First-principles data

At the r2SCAN+rVV10 level, a surface Si atom (bonded to 3 Co and 2 Si, and to N of the adsorbate; 0.1 Å above the adsorbate-free surface's top heavy atom; one of 2 alike) beside intact adsorbed SiH2(NEt2)2 on adsorbate-free CoSi$_2$(111) cut to expose an intact Si-Co-Si sandwich layer (θ = 0.91 nm⁻²) (remark: partly dissociated, with a bond stretched by over 18%; at best metastable, as a reacted form is lower) shows a shortest Si-Co bond distance of 2.28 Å, a distance from Si to its farthest bonded Co neighbor of 2.31 Å, a shortest Si–Si bond length of 2.57 Å, a longest Si–Si bond length of 2.62 Å and a distance from surface Si to the bonded N atom of the adsorbate of 1.86 Å.